Simulation summary

crystal, case, functional, remark, result
clean W(110), "2,2,6,6-tetramethyl-3,5-heptanedione (enol) adsorbed, 1.48 nm² supercell", r2SCAN+rVV10, -, molecular ΔE_ads (negative for binding) -3.15 eV
"InMe3 adsorbed on 4H-SiC(0001), with one OH on each top Si atom", 1.02 intact molecules per nm², rev-vdW-DF2//r2SCAN+rVV10, not checked against measurements; an idealized termination, adsorption energy E_ads (negative = exothermic) -0.52 eV
amorphous InGaZnO4, "O atom (bonded to 2 In, 1 Ga and 1 Zn; 3.20 Å from the defect) at an O vacancy (charge 0; the missing O was bonded to 1 In, 1 Ga and 2 Zn; nearest metals Ga at 1.5 Å, Zn at 1.7 Å, In at 2.3 Å, Zn at 2.6 Å and Zn at 3.3 Å)", LAK on r2SCAN geometries, "such values missed their lab check; a learned potential made the glass; the sign means little, as η is near 1", NQCC C_Q for ¹⁷O -1.25 MHz
C migration toward the interior of θ-CuAl2 at its Al-terminated (001) surface, "1.4 C atoms per nm², from the lowest-energy adsorption site to the lowest-energy subsurface site at depth ≤ 2.15 Å", BEEF-vdW + harmonic transition-state theory on rescaled rev-vdW-DF2 geometries and vibrations, not checked against measurements, decadic logarithm of the 200 °C rate coefficient in s⁻¹ -0.3; decadic logarithm of the 300 °C rate coefficient in s⁻¹ 2.0; decadic logarithm of the 400 °C rate coefficient in s⁻¹ 3.7
hydroxyl-terminated α-Al2O3(0001) (15.3 μ-OH/nm²), "band of the O-H stretch of weakly hydrogen-bonded OH bonded to two Al (2 modes per cell) at the reacting site after the step O-H* + SiCl4 → O-SiCl3* + HCl, cell area 1.4 nm²", r2SCAN+rVV10, such values missed their lab check in r2SCAN+rVV10; the product may have lower forms; rough for a hydrogen-bonded group, anharmonic frequency (Morse estimate) 3619 1/cm
gaseous TiCp(NH2), name: amido(cyclopentadienyl)titanium, CCSD(T)//ωB97X-D3(BJ), not checked against measurements, IE_v 6.14 eV; adiabatic ionization energy 6.04 eV
Si dangling bond bonded to two C atoms and one N atom near the interface between nitrided SiO2 and 4H-SiC(11-20), "0.6 Å into the 4H-SiC from interface 1, total charge 0, reaction: Si• + HCl → Si-Cl + H", HSE, one path at one site in one model; not checked against measurements, transition-state energy relative to the isolated neutral dangling bond and gas-phase HCl 1.03 eV; E(separated products) − E(separated reactants) 0.20 eV
the reaction SiH3OCH(CH2N(CH3)2)(CH3)* → dmap* + SiH3* on Ni/Si-terminated NiSi(111), dmap: 1-dimethylamino-2-propoxide, harmonic transition-state theory on r2SCAN+rVV10//rev-vdW-DF2, "the same calculation in rev-vdW-DF2 missed its lab check on barriers; the path may rise further; it probably has a faster way to split; only an estimate, as no saddle converged", "log10 kf(200 °C) in s⁻¹ 6.9; log10 kf(300 °C) in s⁻¹ 7.6; log10 kf(400 °C) in s⁻¹ 8.1; log10 of the site-normalized backward rate constant in s⁻¹ at unit coverages, 300 °C -4.0; reactive sticking coefficient at 300 °C (log10) -0.1"